WMoS2Se2 (Cm), neutral Mo-on-W antisite (next to 2 S and 4 Se), 24-atom cell, from the pure elements by LDA (remark: doubtful: it includes the strain energy of another functional's geometry) -> E_f -0.33 eV
lanthanum lutetium scandium oxide La2LuScO6 (Pm, No. 6), neutral point defect V_O (site 4 of 6), 30-atom host supercell, chemical potentials taken from the elemental phases by MACE-MPA-0 (machine-learned potential) -> E_f 5.25 eV
aluminum indium nitride Al5InN6 (P2/m, No. 10), neutral point defect V_N (site 3 of 4), 24-atom host supercell, chemical potentials taken from the elemental phases by LDA (remark: doubtful: it includes the strain energy of another functional's geometry) -> E_f 4.54 eV
hafnium zirconium nitride Hf3Zr2N5 (C2/m, No. 12), neutral point defect V_N (site 3 of 3), 30-atom host supercell, chemical potentials taken from the elemental phases by r2SCAN (remark: doubtful) -> E_f 3.92 eV
Al4P3As (R3m, No. 160), neutral point defect As_i, 48-atom host supercell, chemical potentials taken from the elemental phases by PBEsol -> E_f 3.28 eV
WP (I41md), neutral W vacancy, 36-atom cell, W-rich by PET-MAD-S 1.6 (machine-learned potential) -> E_f 0.16 eV
TiTaCo6 (P4/mmm), neutral Ta-on-Ti antisite, 32-atom cell, from the pure elements by MS2 (remark: doubtful: it includes the strain energy of another functional's geometry) -> E_f 0.19 eV
InAlGa10P10As2 (P1, No. 1), neutral point defect V_P (site 6 of 10), 24-atom host supercell, chemical potentials taken from the elemental phases by SevenNet-0+D3(BJ) (machine-learned potential) -> E_f 1.53 eV